Calculated properties

Formula; Symmetry; System; Method; Remark; Result
bare alpha-Al₂O₃ (0001); -; "surface Al atom (bonded to 3 O, and to P of the adsorbate; 0.2 Å above the adsorbate-free surface's top heavy atom) beside intact adsorbed PCl3, 0.73 nm⁻² coverage"; r2SCAN on r2SCAN+rVV10 geometries; at best metastable, as a reacted form is lower; "initial-state Bader charge of Al (no core hole) 2.44 e; Bader charge of Al with the core hole (hole charge included) 2.82 e"
Hf₀.₅Zr₀.₅O₂ in the monoclinic P21/c phase, Y substituting on 3.12% of cation sites and F on 1.56% of anion sites; -; stress-free, Zr₁₆Hf₁₅YO₆₃F SQS supercell, one configuration; r2SCAN+rVV10; -; "mean net Bader charge of Y 2.25 e; mean net Bader charge of Hf 2.72 e; mean net Bader charge of Zr 2.68 e; mean net Bader charge of O -1.35 e; mean net Bader charge of F -0.81 e"
the reactant complex of the gas-phase protolysis Al(CH3CH(CH3)O)(CH3)(OH) + H2O → Al(CH3CH(CH3)O)(OH)2 + CH4; -; singlet; ωB97X-D3(BJ); -; "distance between the Al and C atoms whose bond is broken in the reaction 1.96 Å; Mayer bond order of the Al–C bond broken in the reaction 1.08; distance between the H and O atoms whose bond is broken in the reaction 0.97 Å; Mayer bond order of the H–O bond broken in the reaction 0.95; Al-O internuclear distance for the bond formed in going from reactants to products 2.01 Å; MBO of the Al–O bond that forms in the reaction 0.50"
amorphous phase of InGaZnO₄ (3 K/ps quench); -; "Ga atom (bonded to 4 O; 1.95 Å from the defect) at an O vacancy with one H 4.4 Å away (charge +1; as H on metal; the missing O was bonded to 2 Ga and 1 Zn; the metals nearest to the vacant site are Ga at 1.8 Å, Ga at 2.0 Å, Zn at 2.7 Å, Zn at 2.9 Å and Zn at 3.2 Å)"; HSE06 on r2SCAN geometries; "such values missed their lab check; a learned potential made the glass"; gallium-71 quadrupolar coupling C_Q 18.2 MHz
amorphous-phase GeO₂; -; one H2 molecule; transition-state theory on PBE0-D3(BJ) on r2SCAN+rVV10 geometries; "not checked against measurements; a learned potential made the glass; uncertain by an order of magnitude or more; a real film may be far more permeable; in some cells one of the path's saddles is unconfirmed, so the barrier may be too low, or the top is approximate, as no saddle converged"; "median log10 gas permeability over 5 cells (mol·m⁻¹·s⁻¹·Pa⁻¹, dilute limit, 25 °C) -18.1; median log10 gas permeability over 5 cells (mol·m⁻¹·s⁻¹·Pa⁻¹, dilute limit, 200 °C) -16.3; median log10 gas permeability over 5 cells (mol·m⁻¹·s⁻¹·Pa⁻¹, dilute limit, 400 °C) -15.3"
zinc-blende indium phosphide; -; gold at the indium position (Au(In)), charge-state-specific ground-state geometry; hybrid DFT (HSE06); the spin is unsure; "change in defect formation energy at -1.5% volumetric strain under hydrostatic deformation, charge state 0 -52 meV; change in defect formation energy at +1.5% volumetric strain under hydrostatic deformation, charge state 0 49 meV; strain-induced change in formation energy of the defect in charge state 0, most favourable orientation, (001) biaxial strain of -2% -197 meV; strain-induced change in formation energy of the defect in charge state 0, most favourable orientation, (001) biaxial strain of +2% -14 meV; ΔE_form (-1% strain, uniaxial stress ∥ [110], q = 0, most stable orientation) -32 meV; ΔE_form (+1% strain, uniaxial stress ∥ [110], q = 0, most stable orientation) -34 meV"
Ru(acac)2(CO)2 adsorbed on Ru(0001) precovered with 5.7 CO per nm²; -; 1.59 nm² cell, acac: acetylacetonate; rev-vdW-DF2; this method missed its lab check on clean surfaces; "adsorption energy E_ads (negative = bound) -2.96 eV; ΔE_ads relative to the clean surface (positive = weaker adsorption) -0.07 eV"
amorphous In-Zn oxide (In:Zn = 1:3); -; "O atom (bonded to 4 Zn; 3.80 Å from the defect) at interstitial H (charge -1; as a hydroxyl; nearest metals In at 2.6 Å, Zn at 2.7 Å, In at 2.7 Å, Zn at 2.9 Å and Zn at 2.9 Å)"; HSE06 on r2SCAN geometries; "such values missed their lab check; a learned potential made the glass; it may ionize in a larger cell; metals trap two of the electrons, and in HSE06 such forms are almost never as stable as charge +1; includes a lasting rearrangement of the glass"; NQCC C_Q for ¹⁷O 2.42 MHz
Si-substituted perovskite BaZrO₃ (1 Si on Zr sites per 8 formula units); -; zero-stress equilibrium, P1 structure, pseudocubic a ≤ b ≤ c, single domain, 0 K, fixed strain; DFT-PBEsol; "not checked against measurements; functionals disagree on how polar it is; seems to include a switch that may be irreversible; the cell is polar, so this may be a frozen ferroelectric's response; its symmetry isn't settled"; "a-axis large-signal dielectric constant κ for a ±1 MV/cm field swing 92.7; induced polarization P_ind (1 MV/cm, E ∥ a, stiffer sense) 4.92 μC cm⁻²; stored energy density ∫E dP from 0 to 1 MV/cm along a, in the stiffer sense 2.24 J/cm³; dielectric polarisation induced along a by a 1 MV cm⁻¹ field in the higher-permittivity sense 11.31 μC cm⁻²; dielectric energy density under 1 MV/cm applied in the more polarizable sense along a 2.08 J/cm³"
homogeneous gas-phase protolytic reaction between SiF(NH₂)₃ and NH₃ producing Si(NH₂)₄ and HF; -; -; ωB97X-D3(BJ); -; "Si–F interatomic distance for the bond that reacts in the first reactant 1.61 Å; Mayer bond index for the Si-F bond that reacts in the first reactant 1.09; first reactant's Hirshfeld charge on silicon 0.50 e; r(H-N) for the reacting bond of reactant 2 1.01 Å; Mayer's bond order for the reacting hydrogen-nitrogen bond in the second-listed reactant 1.00"
germanium-doped Ga₂O₃ in the α (R-3c) phase (Ge on 6.25% of Ga sites, 2.6×10²¹ Ge atoms per cm³); -; neutral dopants in a periodic supercell, undoped r2SCAN lattice parameters, without SOC; HSE06 on r2SCAN geometries; not checked against measurements; "host-core-aligned shift of the valence band maximum (VBM) with doping -0.080 eV; unfolded weight at the valence band edge E_v 97 %; Ge character of the VBM 0.1 %; shift of the conduction band minimum on doping, referenced to the host atomic cores -0.487 eV; conduction-band-edge spectral weight after doping 97 %; germanium character of the conduction band edge 7.5 %"
AlH₂ adsorbed on η2-CuAl(001) terminated by Al and Cu (axes b < c < a); -; -; rev-vdW-DF2; -; "net atoms-in-molecules (AIM) charge of the adsorbate -0.73 e; Δφ on adsorption at 1.23 nm² per adsorbate 0.08 eV; highest-frequency harmonic mode of the adsorbate 1375 1/cm"
Ga₂O₃ with an amorphous structure; -; O atom (bonded to 4 Ga at 1.91 to 2.28 Å), sample 6, generated by quenching, no defect introduced; DFT (r2SCAN); "such values missed their lab check; a learned potential made the glass"; "NQCC C_Q for ¹⁷O 3.87 MHz; asymmetry parameter of the nuclear quadrupole interaction 0.83"
fluorite calcium fluoride; -; lead at the calcium position (Pb(Ca)); DFT (r2SCAN); -; "net atomic charge of Pb from Bader analysis, defect charge state +2 2.52 e; net atomic charge of Pb from Bader analysis, defect charge state +1 2.03 e; net atomic charge of Pb from Bader analysis, defect charge state 0 1.61 e; net atomic charge of Pb from Bader analysis, defect charge state -2 0.28 e; net atomic charge of Pb from Bader analysis, defect charge state -3 -0.46 e"
ferroelectric lithium niobate; R3c, rhombohedral; palladium at the niobium position (Pd(Nb)), at the chemical-potential limit giving the lowest formation energy, Δμ(Pd) = -0.08 eV, Δμ(Nb) = -7.72 eV (elemental references); r2SCAN with HSE06 band edges; not checked against measurements; "formation energy at the VBM for charge state +2 0.46 eV; formation energy at the VBM for charge state +1 1.69 eV; formation energy at the VBM for charge state -1 4.53 eV; formation energy at the VBM for charge state -2 7.69 eV; formation energy at the VBM for charge state -3 10.98 eV; formation energy at the VBM for charge state -4 15.40 eV"
SrTiO₃ in the perovskite structure with 1 Bi and 1 Sc substituting for Sr and Ti, respectively, per 8 f.u.; -; one quasi-random cell, stress-free, space group R3, pseudocubic axes a ≤ b ≤ c, single domain at 0 K and fixed strain; DFT (LDA); "the same calculation in r2SCAN+rVV10 missed its lab check; the cell is polar, so this may be a frozen ferroelectric's response; omits the quantum motion that keeps real SrTiO3 non-polar"; "mean zero-frequency dielectric permittivity ε(0) 70.5; static dielectric constant ε_0 in the a direction 70.5; b-axis static k value 70.5; static dielectric tensor component ε_cc 70.5"